Computed values

[r2SCAN+rVV10] Ge4Sr3Zn4 (Immm), (011) slab: work function φ = 2.5 eV
[r²SCAN] Bi3Sr (Pm-3m), (111) slab: work function φ = 3.7 eV
[r²SCAN] CGeV2 MAX phase, (10-10) slab: work function φ = 4.0 eV
[r²SCAN] HfTa4Mo5 (P4/mmm), (111) surface: work function φ = 4.4 eV
[r²SCAN] Ag5TlY6 (Cmmm), (100) slab: work function φ = 3.5 eV
[r²SCAN] anilite Cu7S4, (010) slab: work function φ = 5.4 eV
[r²SCAN] Ga8RhY2 (P4/mmm), (112) slab: work function φ = 4.0 eV
[r²SCAN] Ba2Zn6Ge3 (P-62m), (10-10) surface: work function φ = 2.5 eV
[r²SCAN] Al2CaP2 (P63/mmc), (10-10) slab: work function φ = 3.6 eV
[r²SCAN] TlCu4Te3 (P4/mmm), (102) surface: work function φ = 4.7 eV
[r²SCAN] ThUC2 (R-3m), (10-14) surface: work function φ = 2.1 eV
[r2SCAN+rVV10] Ga3GeK (I4mm), (100) slab: work function φ = 3.4 eV